First-principles data

amorphous InGaZnO4 of low density (4.75 g/cm³), O atom (of a hydroxyl; neighbours Ga at 1.89 Å (which has 4 O), In at 2.17 Å (5 O); H at 0.977 Å; 0.98 Å from the defect) at interstitial H (charge +1; as a hydroxyl; nearest metals Ga at 2.5 Å, Ga at 2.7 Å, In at 2.8 Å, Ga at 3.3 Å and Ga at 3.9 Å)
functional: DFT-r2SCAN
remark: such values missed their lab check; a learned potential made the glass; includes a lasting rearrangement of the glass; the sign means little, as η is near 1
nuclear quadrupole coupling constant C_Q of ¹⁷O: -5.74 MHz
quadrupole asymmetry parameter η: 0.97